DFT results

When the magnesium indium nitride Mg6In2N in Fm-3m is calculated with DFT-r2SCAN, the max. phonon frequency is 447 cm⁻¹, the mean phonon frequency is 205 cm⁻¹, the Debye temperature from the mean phonon frequency is 394 K, the largest gap in the vibrational density of states (VDOS) is 85 cm⁻¹, the ZPE is 38.2 meV per atom and the constant-volume specific heat capacity at 298 K is 0.523 J g⁻¹ K⁻¹.
When holes in LaAgSeS in R-3m is calculated with r2SCAN with spin–orbit coupling, the S (300 K, doping 1e+18 cm⁻³) is 671 μV/K, the S (300 K, doping 1e+19 cm⁻³) is 472 μV/K, the S (300 K, doping 1e+20 cm⁻³) is 275 μV/K and the S (300 K, doping 1e+21 cm⁻³) is 96 μV/K.
We ran DFT-r2SCAN on Cs2GeO13P4 in P-1 and found that its maximum polar-mode LO frequency ωLO is 1327 cm⁻¹.
When CaMgAg intermetallic in Pnma is calculated with DFT-r2SCAN, the percentage lattice strain Δa/a at 1% volume dilatation is 0.41, the percentage b-axis strain at 1% volumetric strain is 0.23 and the percent change in lattice parameter c per 1% change in volume is 0.36.